DFT results

gas-phase DI process e⁻ + Hf(OH)₃ → 2e⁻ + Hf(OH)₂⁺ + OH by ωB97M-V//ωB97X-D3(BJ) (remark: not checked against measurements) => thermochemical reaction threshold ΔE(0 K) 12.00 eV
gaseous Mo(NtBu)2Br, name: bromobis(tert-butylimido)molybdenum by ωB97M-V//ωB97X-D3(BJ) => Mo 4d AO contribution to the excess-electron MO (optimized anion) 69 %, Mo 5s AO contribution to the excess-electron MO (optimized anion) 24 %, r_rms (added-electron orbital, anion at its optimized geometry) 1.6 Å
W at the Σ5 (210)[001] symmetric tilt grain boundary in bcc Mo, substituting for Mo, 1.13 solute atoms per nm² by r²SCAN (remark: the solute's site lies off the boundary plane) => closest W-Mo approach 2.71 Å, net Bader charge of the W solute atom -0.15 e, additional expansion perpendicular to the boundary plane vs. the clean boundary 0.00 Å
Te substitutional at the Se site of freestanding single-layer 2H-WSe₂ by HSE => charge state with the lowest formation energy at midgap EF 0.00 e, only thermodynamically stable charge state 0.00 e
MgCp2 adsorbed on Si(100)-(2×1), with one OH and one H on each dimer, and every OH on the same side of the row, 0.85 intact molecules per nm² by r2SCAN+rVV10 => surface deformation energy 0.28 eV, adsorbate distortion energy 0.38 eV, adsorbate-slab interaction energy, excluding deformation energies -1.34 eV, nonlocal vdW term of the adsorption energy -0.47 eV
second intermediate in the aqueous oxidation of the Si-Si bond of SiH2(OH)-SiH(SiH3)2 (a cluster model of silicon) by H2O2, 3 further explicit waters, etchant at 1 mol/L, multistep oxidation; at this point: adduct by ωB97M-V/SMD//B3LYP-D4 => WBI(Si–Si_leaving) 0.95, intrinsic atomic orbital (IAO) charge on the Si center 0.83 e, charge of the departing Si atom in the intrinsic atomic orbital basis -0.02 e
a-SiO₂ with a surface OH coverage of 4.1 per nm², reaction [C4H9O3P]H* + HfCl4 → [C4H9O3P]HfCl3* + HCl at a full inhibitor layer of butylphosphonic acid (bound by BuPO3H2 + OH* → PC4H10O3* + H2O; 3.4 per nm²), cell footprint 1.45 nm², gas pressure set to 10 Pa by transition-state theory on rev-vdW-DF2//r2SCAN+rVV10 (remark: not checked against measurements; a chelated product may be lower; an unconfirmed saddle; one patch of a glass that a learned potential made; the separated products may be too high; the slab has a lower form; with estimated vibrations) => log10 of the site-normalised net rate (s⁻¹) at 150 °C, parallel reactions not considered 3.4, log10 of the site-normalised net rate (s⁻¹) at 250 °C, parallel reactions not considered 4.1, log10 of the site-normalised net rate (s⁻¹) at 350 °C, parallel reactions not considered 4.1
slab model of the monoclinic ZrO₂ (111) surface (P21/c, free-standing, 4 cation layers), bare surfaces by r2SCAN+rVV10 (remark: this method missed its lab check) => interlayer relaxation between cation layers 1 and 2 relative to the bulk (numbered from the surface, averaged over both faces) -0.2 %, interlayer relaxation between cation layers 2 and 3 relative to the bulk (numbered from the surface, averaged over both faces) 0.4 %
gaseous SiH2(NHMe2)⁺, doublet, cation of: (dimethylamine)dihydridosilicon by ωB97X-D3(BJ) => distance from the silicon centre to a ligand hydrogen atom 1.481 Å, Si–N distance 1.878 Å, hydrogen–silicon–hydrogen angle 116 degrees, smallest H–Si–N valence angle 102 degrees, largest H–Si–N bond angle 104 degrees
interstitial H in amorphous In-Ga oxide (In:Ga = 1:5), 32 sampled sites that can trap electrons, Fermi level at the conduction band minimum by r²SCAN (remark: a learned potential made the glass) => fraction of sites with thermodynamically stable charge state +1 100 %
β-Si₃N₄(0001) with 6.0 NH₂/nm² and 6.0 NH/nm², band of the N-H stretch of weakly hydrogen-bonded NH bonded to two Si (mixed with the N-H stretch of hydrogen-bonded NH bonded to two Si; one mode per cell) at the reacting site after the step Mo(CO)6 → Mo(CO)5* + CO, lateral cell size 1.5 nm² by rev-vdW-DF2 (remark: not checked against measurements; the product may have lower forms) => infrared intensity per cell for polarization perpendicular to the surface 6.9 km/mol
CH3CH2CHCH2 adsorbed on Ir(111) by rev-vdW-DF2 (remark: this method missed its lab check) => adsorbate binding energy (negative = attractive) -1.42 eV, ΔE_form (ref. CH₄(g) and H₂(g)) 2.05 eV